gaseous GaMe2(OH2), name: aquadimethylgallium | binary-encounter-Bethe (BEB) theory on Hartree-Fock orbitals with an ωB97M-V threshold (remark: not checked against measurements) | peak total electron-impact ionization cross section: 12.0 Å² | electron energy at the peak of the ionization cross section: 72 eV
monoclinic gallium oxide, Ga-site Nb (NbGa), octahedral Ga site, charge +2 | DFT-PBEsol | distance from Nb to O (the 5th to 6th nearest O): 2.11 Å | stretching force constant between Nb and O (the 5th to 6th nearest O): 2.6 eV/Å²
the aqueous half-reaction [CrO2Cl2(H2O)2] + 3 H⁺ + 3 e⁻ ⇌ [CrCl2(OH)(H2O)3] | LC-ωPBE-D3(BJ)/SMD//B3LYP-D4 with no outer waters (remark: the same calculation in ωB97M-V/SMD missed its lab check; the method's mean absolute error on like measurements is 0.44 V) | standard reduction potential vs SHE: 1.72 V
gaseous LaEtCl2⁻, doublet, anion of: dichloro(ethyl)lanthanum | ωB97X-D3(BJ) | La-C distance (center to ligand): 2.495 Å | La-Cl distance (center to ligand): 2.688 Å | smallest C-La-Cl angle: 107 degrees | largest C-La-Cl angle: 112 degrees | Cl-La-Cl angle: 115 degrees